Calculated properties

r2SCAN+rVV10 predicts that perovskite SrTiO3 with 7 Hf for Ti in 8 formula units (one quasi-random cell, stress-free, space group P-1, pseudocubic axes a ≤ b ≤ c) (remark: this method missed its lab check; omits the quantum motion that keeps real SrTiO3 non-polar) has a fractional soft-mode contribution to ε_ion along a of 0.17.